Simulation summary

## LaNiO₂ (P4/mmm), K atom occupying a La lattice site (K_{La}), 1/8 substitution
r2SCAN results
density of electronic states g(E) within roughly 0.4 eV on either side of the Fermi level: 0.121 states/eV per atom
net magnetic moment of the simulation cell (spin only): 5.957 μ_B
largest atomic spin magnetic moment: 0.766 μ_B

## delafossite PdCoO2 (R-3m)
LDA+U results
density of electronic states g(E) within roughly 0.4 eV on either side of the Fermi level: 0.211 states/eV per atom

## Al₄Mo (Cm)
HSE06 results
density of electronic states g(E) within roughly 0.4 eV on either side of the Fermi level: 0.272 states/eV per atom

## D019 Ir₃W, Ta atom occupying a W lattice site (Ta_{W}), 25% Ta substitution
r2SCAN results
density of electronic states g(E) within roughly 0.4 eV on either side of the Fermi level: 0.499 states/eV per atom

## GaHfPdRu (I-4m2), neutral antisite Ga on the Pd sublattice (Ga_{Pd}), periodic cell with 32 atoms
HSE06 results
density of electronic states g(E) within roughly 0.4 eV on either side of the Fermi level: 0.306 states/eV per atom

## In₃NPSb (Cm)
r2SCAN results
density of electronic states g(E) within roughly 0.4 eV on either side of the Fermi level: 0.120 states/eV per atom

## CrIr₅Mo₂ (Amm2)
MS0 results
density of electronic states g(E) within roughly 0.4 eV on either side of the Fermi level: 0.630 states/eV per atom

## AuIn₃Ni₆Sn₂ (Pmm2), Ga atom occupying a Sn lattice site (Ga_{Sn}) (site 1 of 2), 1/4 substitution
PBEsol results
density of electronic states g(E) within roughly 0.4 eV on either side of the Fermi level: 0.639 states/eV per atom